First-principles data

- Mg₄Ge₂SnSiN₈ [No. 5]: hybrid DFT (HSE06) energy of mixing from Mg2GeSiN4 and Mg2GeSnN4 in the I-4 structure 25.63 meV/atom